Calculated properties

Formula & System & Functional & Remark & Smallest-magnitude principal component of the ⁷Li HFC tensor [MHz] & Intermediate-magnitude principal value of the ⁷Li hyperfine tensor [MHz] & ⁷Li A-tensor eigenvalue with the largest absolute value [MHz] \\
\hline
gallium(III) nitride (GaN) & arsenic-lithium pair (As_N–Li_Ga), charge +1, spin 1/2, about C1 symmetry, nucleus: Li with 3 N at 1.89 to 2.06 Å, 1 As at 2.32 Å and 3 Ga at 2.41 to 2.58 Å, part of the defect, 2.32 Å from the atom with the most spin & HSE06 & a lower, rearranged state exists & 3.26 & 5.24 & 6.34 \\